According to HSE06, a complex of cadmium substituting for gallium and calcium substituting for gallium in wurtzite gallium nitride (charge +1, spin 3/2, about C1 symmetry, nucleus: Ga with 4 N at 1.92 to 1.96 Å, 1.96 Å from the atom with the most spin, the higher in isotropic coupling's size of 2 such) (remark: a state with opposed spins is lower; the ground state is unsure; the isotropic part lacks core polarization) has a principal value of A(⁶⁹Ga) closest to zero of -33.0 MHz, a middle principal value of A(⁶⁹Ga) by magnitude of -34.4 MHz and a gallium-69 hyperfine parameter along the principal axis of strongest coupling of -35.1 MHz.